Li2VSeS (Cmm2, no. 35) ((2,2) superlattice) was studied in PBEsol, where its mean separation ⟨d⟩ between sulfur and its 6 closest neighbors equals 2.414 Å.
Within PBE, HfSiO4 (hafnium silicate) (Cmmm, no. 65) is found to have a CBM effective mass of 0.53 mₑ.
A sheet of MoS2 (molybdenum disulphide) (two monolayers in the same orientation, sulfur above molybdenum) was studied in PBE+D3(BJ) (remark: doubtful), where its valence band maximum below the vacuum level equals 5.43 eV.
AlAs (aluminum arsenide) (P63mc, no. 186) was studied in PBE, where its density of states within about 0.4 eV of the Fermi energy equals 0.440 states/eV per atom.
Within SevenNet-l3i5 (machine-learned potential), HfGeZr2O8 (P1) (1 + 1 superlattice) is found to have a mean atomic volume of 11.6 Å³ per atom.
wurtzite gallium arsenide was studied in GW (G₀W₀@PBE), where its calculated E_gap equals 1.18 eV. In experiments on GaAs (phase not stated), the band gap is 1.4 eV (n+ layer, rounded value).
Pd2GeSi (Pmc21) was studied in PBE, where its enthalpy of formation equals -0.47 eV atom⁻¹.
lead bismuth tantalum oxide (Pb2BiTaO6) (Amm2, no. 38) was studied in r2SCAN, where its CBM effective mass equals 0.54 mₑ.
Within PBEsol, antiperovskite CdCNi3 (Pm-3m, no. 221) (remark: doubtful) is found to have a density of states within about 0.4 eV of the Fermi energy of 0.658 states/eV per atom.
Within PBE+D3(BJ), a sheet of InSe (indium monoselenide) (double layer, interlayer rotation 180°, Se at the In top site) is found to have a calculated E_gap of 1.06 eV.
intermetallic FeCoPtNi (Pmmm, no. 47) was studied in LDA (remark: doubtful: it includes the strain energy of another functional's geometry), where its enthalpy of formation equals -0.09 eV atom⁻¹.
lead hafnium zirconium oxide (Pb2HfZrO6) (P4mm, no. 99) ((2,2) superlattice) was studied in SevenNet-l3i5+D3(BJ) (machine-learned potential), where its mean atomic volume equals 14.6 Å³ per atom.
LiAlS2 (lithium aluminum disulfide) (P3m1, no. 156) was studied in SevenNet-l3i5 (machine-learned potential), where its mean atomic volume equals 20.4 Å³ per atom.
cobalt ruthenium oxide (CoRuO3) (R3c, no. 161) was studied in WC (remark: not the ground state), where its density of states within about 0.4 eV of the Fermi energy equals 0.827 states/eV per atom and its largest on-site spin moment equals 0.002 μB.
lithium zinc iron oxide (Li4ZnFeO4) (P-3m1, no. 164) ((1,1) superlattice) was studied in WC, where its calculated E_gap equals 0.00 eV.
Within PBEsol, HfSnGeSiO8 (I-4, no. 82) ((1,1) superlattice) is found to have an enthalpy of formation of -2.47 eV atom⁻¹.
MnSb (manganese antimonide) (P63/mmc, no. 194) was studied in PBEsol, where its calculated E_gap equals 0.00 eV.
Within HSE06, a sheet of BiSbTe3 (two layers, turned 180°, Te over Sb) (remark: doubtful) is found to have a CBM depth below vacuum of 4.23 eV.
Within PBE+D3(BJ), Ta2W2Se7S (Pm, no. 6) ((2,2) superlattice) is found to have a density ρ of 8.958 g/cm3, a mean nearest-neighbour distance of 2.530 Å, an a-axis length of 5.781 Å, a cell length b of 3.337 Å, a lattice constant c of 25.26 Å and a lattice parameter β (conventional cell) of 90.01 deg.
A sheet of C (carbon) was studied in rSCAN (remark: doubtful), where its work function φ equals 4.37 eV.
Within r2SCAN+D3(BJ), a sheet of Ge2P2Te (180°-twisted bilayer, P-on-P stacking) is found to have a calculated E_gap of 0.00 eV.
A sheet of InS (indium monosulfide) (double layer, interlayer rotation 180°, S at the In top site) was studied in LDA, where its CBM depth below vacuum equals 5.06 eV.
Within MACE-MPA-0 (machine-learned potential), sodium tantalum niobium oxide (Na2TaNbO6) (R3, no. 146) is found to have an enthalpy of formation of -2.70 eV atom⁻¹.
MoSeTe (P-6m2) was studied in PBE+D3(BJ), where its C13 equals 15.02 GPa, its C33 equals 69.36 GPa, its C44 equals 27.06 GPa and its νH equals 0.190.
intermetallic NiV2 (Fm-3m, no. 225) was studied in LAK (remark: doubtful: it includes the strain energy of another functional's geometry), where its enthalpy of formation equals 0.59 eV atom⁻¹.
Within PBEsol, intermetallic Mo4NiPtAg2 (Pmm2, no. 25) ((2,2) superlattice) is found to have a density of states within about 0.4 eV of the Fermi energy of 0.748 states/eV per atom.
YInOSe (Pmm2) was studied in MACE-MPA-0 (machine-learned potential), where its highest zone-center phonon frequency of the computed cell equals 436.8 cm^-1.
YTlOSe (Pmm2, no. 25) was studied in PBE, where its enthalpy of formation equals -1.67 eV atom⁻¹.
HfZrNb2N4 (Pmm2) (1 + 1 superlattice) was studied in PBE, where its mean atomic volume equals 11.3 Å³ per atom.
Within PBEsol, HfCo2Si (P4/mmm) is found to have a calculated E_gap of 0.00 eV.
Within HSE06, aluminum gallium antimonide (AlGaSb2) (P3m1, no. 156) ((1,1) superlattice) is found to have a calculated E_gap of 0.68 eV.
Within r2SCAN, cesium vanadium iodide (CsVI3) (P63/mmc, no. 194) is found to have a largest on-site spin moment of 2.681 μB. Experimentally, it has an ordered moment of 1.6 μB (CsNiCl3 type, for V, extrapolated to 0 K).